r2SCAN molecular dynamics gives one impact of a neutral 25 eV H atom on reconstructed β-Si3N4(0001) without any termination (incident along the normal, aimed at a point 0.1 Å from the highest Si atom, on a line that passes 0.10 Å from Si 0.6 Å below the top and 1.66 Å from N at the top, slab at 0 K, depths below the host's highest atom, negative above it) (remark: the pseudopotentials make the closest collision's repulsion too low; one trajectory, not a mean) a depth z of the projectile 0.1 fs into the simulation of -2.46 Å, a depth z of the projectile 1 fs into the simulation of -1.83 Å, a depth z of the projectile 1.9 fs into the simulation of -1.20 Å, a depth z of the projectile 2.9 fs into the simulation of -0.57 Å, a depth z of the projectile 4 fs into the simulation of -0.05 Å and a depth z of the projectile 4.6 fs into the simulation of -0.16 Å.
r2SCAN molecular dynamics predicts that one impact of a neutral 50 eV Ar atom on Si0.5Ge0.5(100)-p(2×2) (clean, buckled dimers) (incident at 75° from the normal, on a line that passes 1.37 Å from Ge 1.4 Å below the top and 1.78 Å from Si 0.9 Å below the top, slab at 0 K, depths below the host's highest atom, negative above it) (remark: one trajectory, not a mean) has a depth z of the projectile 201.9 fs into the simulation of -2.38 Å.
r2SCAN molecular dynamics predicts that one impact of a neutral 15 eV Ar atom on amorphous SiO2 with 4.1 Si-CH3 per nm² (incident along the normal, aimed at a point 0.1 Å from the highest Si atom, on a line that passes 1.28 Å from H 1.7 Å above the top and 1.40 Å from C 0.8 Å above the top, slab at 0 K, depths below the host's highest atom, negative above it) (remark: one trajectory, not a mean; a learned potential made the glass) has a depth z of the projectile 46.3 fs into the simulation of -1.18 Å, a depth z of the projectile 68.8 fs into the simulation of -1.32 Å, a depth z of the projectile 86.8 fs into the simulation of -1.83 Å, a depth z of the projectile 104.5 fs into the simulation of -2.35 Å, a depth z of the projectile 139 fs into the simulation of -3.37 Å and a depth z of the projectile 155.5 fs into the simulation of -3.87 Å.